{"compound": "Mg2Tl", "space_group": "#157", "system": "neutral interstitial H (H_i), 54-atom cell, Mg-rich growth conditions", "method": "r2SCAN+SOC", "remark": "doubtful: it includes the strain energy of another functional's geometry", "formation energy E_f [eV]": 0.16}
{"compound": "WMn2Pt9", "space_group": "#123", "system": "neutral interstitial H (H_i), 24 atoms per supercell", "method": "rMS-RPBEl", "electronic density of states near the Fermi level (within about 0.4 eV) [states/eV per atom]": 0.622, "spin polarization P close to the Fermi level [%]": 20.33, "total spin magnetic moment of the cell [Bohr magnetons]": 19.88, "highest spin magnetic moment among all atomic sites [Bohr magnetons]": 4.110}
{"compound": "PtPdIn", "space_group": "C2/m", "system": "neutral Pt vacancy (next to 4 In, 6 Pd and 2 Pt), 36-atom cell, from the pure elements", "method": "vdW-DF", "remark": "doubtful: it includes the strain energy of another functional's geometry", "formation energy E_f [eV]": 0.29}
{"compound": "B2NP", "space_group": "Pmc21", "system": "Te substituting for P, 1 in 16", "method": "DFT (r2SCAN)", "theoretical largest spacing between adjacent energy levels near the Fermi level [eV]": 1.015, "theoretical occupied-unoccupied gap [eV]": 0.000}